Computed values

rev-vdW-DF2 gives the band of the symmetric Si-Cl stretch of Cl bonded to Si (mixed with the Si-Si stretch of SiH bonded to two Cl and Si; one mode per cell) at the reacting site after the step SiH2Cl2(g) → SiHCl2* + H* (at two bonded surface atoms (bare Si and bare Si)) on (110)-oriented silicon with hydrogen surface termination outside the reaction site (lateral cell size 1.3 nm²) (remark: not checked against measurements; the product may have lower forms) an infrared intensity (per cell, field normal to the surface) of 27 km/mol.